Simulation summary

Task: estimate the GGA-PBEsol result for L12 Fe₃Ni (remark: doubtful).
Answer: average volume per atom 11 Å^3/atom

Q: What does LDA give for MgZnO2 (Pmc21) (+1.6% uniaxial strain along [100])?
A: The average volume per atom is 12 Å^3/atom.

Q: What does SevenNet-0 (machine-learned potential) give for Pb2BiTaO6 (R-3)?
A: The average volume per atom is 16 Å^3/atom.

Task: estimate the GGA-PBE result for ZrSi₂O₆ (C222).
Answer: average volume per atom 18 Å^3/atom